First-principles data

- Hf5Ge3 in P63/mcm: HSE12s density of states within about 0.4 eV of the Fermi energy 0.392 states/eV per atom
- La9In3C2 in P-3m1, neutral In antisite on the La site (In_La) (14-fold site), supercell size: 28 atoms, reference: pure elements: r²SCAN+SOC (remark: doubtful: it includes the strain energy of another functional's geometry) energy of formation 0.85 eV
- Y2ZnAl in P4/mmm: HSE12s density of states within about 0.4 eV of the Fermi energy 0.493 states/eV per atom
- RuFeP4 in P2/m, neutral Ru antisite on the Fe site (Ru_Fe), cell size N_atoms = 24: r2SCAN meta-GGA calculated maximum gap around the Fermi energy 0.383 eV, calculated E_LUMO − E_HOMO 0.383 eV
- AuCuIn2Sn4 in P2/m: r2SCAN meta-GGA density of states within about 0.4 eV of the Fermi energy 0.417 states/eV per atom
- Sr2MgIn7 in P-4m2, neutral interstitial Sr (Sr_i), cell size N_atoms = 40: r2SCAN meta-GGA largest displacement of a host atom 2.238 Å
- Mg2Pd in I41/amd, neutral Mg monovacancy (V_Mg) (14-fold site), cell size N_atoms = 48: r2SCAN meta-GGA density of states within about 0.4 eV of the Fermi energy 0.364 states/eV per atom
- Sn5Si2Ge7 in R3m, neutral Ge monovacancy (V_Ge) (site 4 of 7), cell size N_atoms = 42: r2SCAN meta-GGA density of states within about 0.4 eV of the Fermi energy 0.181 states/eV per atom